crystal; system; functional; remark; reaction barrier with respect to the adsorbed initial state [eV]; energy of the transition state with respect to the infinitely separated reactants [eV]; back-reaction barrier from the surface-bound products [eV]
α-cristobalite SiO2(101) with 4.9 single silanols per nm²; "reaction O-WCl5* + H2O → O-WCl4(OH)* + HCl (co-reactant's ligand exchange; following O-H* + WCl6 → O-WCl5* + HCl; the grafted W is bonded to one O of the surface), 1.63 nm² cell"; HSE06-D3(BJ)//r2SCAN+rVV10; r2SCAN+rVV10 missed its lab check on barriers; 1.30; 0.53; 0.96